When P substituting for Co at the coincidence interface of Si-terminated CoSi2(111) with Ru(0001) (one solute atom per 0.86 nm², matched at 7:13 surface cells, rotated by 5.2°, Ru strained by 2% and 2%) is calculated with RPBE (remark: the same calculation in r2SCAN missed its lab check; an idealized interface, with no sites tried inside the Ru; the conductor would break within itself first), the Rice-Wang embrittlement energy per solute atom, signed negative for embrittlers and positive for cohesion enhancers, solute ending up on the CoSi₂ fracture surface is -0.86 eV.

We ran r2SCAN with HSE06 band edges + a polaron self-interaction correction on a substitutional In impurity at the Hf site (In(Hf)) in ordered Hf₀.₅Zr₀.₅O₂ (No. 4) (an ordered alloy) (remark: a charge may not be stable; the host's gap may be too narrow; the carriers probably lie mostly on the host's atoms; this method missed its lab check) and found that its charge-state transition level (1+/0) referenced to the VBM is 0.78 eV, its charge-state transition level (1+/0) under the CBM is 4.92 eV, its charge-state transition level (0/1−) referenced to the VBM is 0.83 eV and its charge-state transition level (0/1−) under the CBM is 4.87 eV.

We ran DFT (PBEsol) on diffusion of interstitial Ge in cubic Y₂O₃ (path: the lowest for long-range travel, charge +4) (remark: not checked against measurements) and found that its lowest principal value of the migration dipole tensor, P_saddle − ⟨P_ground⟩ with the ground state averaged over its orientations (positive when it dilates the lattice) is -15.3 eV, its middle eigenvalue of ΔP = P_saddle − ⟨P_ground state⟩, with ⟨ ⟩ the average over orientations (positive for lattice expansion) is -5.5 eV and its largest eigenvalue of ΔP_ij = P_ij(saddle) − ⟨P_ij(ground state)⟩ averaged over orientations (positive for lattice expansion) is 4.4 eV.

We ran r2SCAN with semicore states on an In atom (bonded to 6 O at 2.11 to 2.33 Å) in amorphous In-Ga-Zn-O (In:Ga:Zn = 5:1:3) (defect-free, quenched sample 4) (remark: such values missed their lab check, which had only other elements; a learned potential made the glass) and found that its ¹¹⁵In nuclear quadrupole coupling constant (C_Q) is 222 MHz.

We ran PBE0-D3(BJ)//ωB97X-D3(BJ) on the gas-phase dissociative ionization e⁻ + Al(SiMe3)Cl2 → Al(SiMe3)Cl + Cl⁺ + 2 e⁻ (remark: not checked against measurements) and found that its thermochemical threshold E_th(0 K) is 17.86 eV.

We ran r2SCAN+rVV10 on a structurally rearranged OH-functionalized amorphous SiO₂ surface following OH-to-F ligand exchange at 4.1 nm⁻² (1.45 nm² cell) (remark: a rebuilt layer, which a real surface needn't reach; one patch of a glass that a learned potential made) and found that its ΔV_vac relative to the unmodified surface, referenced to the bulk-like potential in the slab interior is 0.94 eV.

When *AlH(CH₃)Cl → *AlHCl + *CH₃ on the Al-terminated (110) facet of Al₃Ta is calculated with optB88-vdW//rev-vdW-DF2 (remark: this method puts whole depositions too far uphill), the ΔE_r (each adsorbed species calculated separately) is 0.70 eV.

When an O vacancy filled by one H in amorphous In-Ga-Zn oxide, In:Ga:Zn atomic ratio 1:1:2 is calculated with HSE06 hybrid DFT (remark: a learned potential made the glass; not checked against measurements; leaves out levels buried in the valence band; some of its traps are shallow in r2SCAN, and may ionise in a larger cell), the SD over sites of the filled KS defect level, q = -1 is 0.34 eV.

When an O atom (bonded to 1 Ga and 3 Zn; 2.85 Å from the defect) at an O vacancy holding one H (charge +1; as H on metal; the missing O was bonded to 2 Ga and 1 Zn; nearest metals Ga at 1.8 Å, Zn at 1.9 Å, Zn at 2.5 Å, Ga at 3.2 Å and Zn at 3.6 Å) in amorphous gallium zinc oxide with an atomic Ga:Zn ratio of 1:2 is calculated with r2SCAN meta-GGA (remark: such values missed their lab check; a learned potential made the glass; includes a lasting rearrangement of the glass), the ¹⁷O NMR quadrupolar coupling parameter C_Q is 1.69 MHz and the electric field gradient asymmetry parameter is 0.71.

We ran HSE06+rVV10 on r2SCAN+rVV10 geometries on one Mn atom on free-standing monolayer h-BN with a single B vacancy (where it lands, in a periodic sheet of 71 atoms) and found that its energy of the highest occupied state referenced to the atom-side vacuum level is -5.24 eV and its lowest unoccupied level relative to vacuum on the atom side is -3.27 eV.

When the gas-phase reaction GeMe4 + H2S → GeMe3(SH) + CH4 is calculated with r2SCAN-D4//PBE0-D3(BJ) (remark: not checked against measurements; the barrier from the reactants' complex may be much higher), the enthalpy of activation at 298 K (one step, relative to separated reactants) is 184.7 kJ/mol.

We ran r2SCAN+rVV10 on the reaction O-H* + Ru(EtCp)2 → O-Ru(EtCp)* + EtCpH (Ru(EtCp)2 = bis(ethylcyclopentadienyl)ruthenium) at a full inhibitor layer of butylphosphonic acid (bound by BuPO3H2 + OH* → PC4H10O3* + H2O; 1.4 per nm²), less one molecule per cell, on W native oxide, modeled as a-WO₃ with 4.1 OH/nm² (1.46 nm² cell) (remark: not checked against measurements; one patch of a glass that a learned potential made) and found that its ΔE_rxn (separated reactants → adsorbed products) is -0.39 eV.